Calculated properties

CsHSeO₄ (#14), conduction electrons by r²SCAN+SOC => Seebeck coefficient S at T = 900 K and doping concentration 1e+21 cm⁻³ -48 uV/K
ZnAuRuSc (#47) by r2SCAN => electric field gradient V_zz at Au 27.4 ×10²¹ V/m², asymmetry parameter of the electric field gradient at Au 0.16, abs(C_Q) for Au 362 MHz, highest NQR transition frequency for Au 182 MHz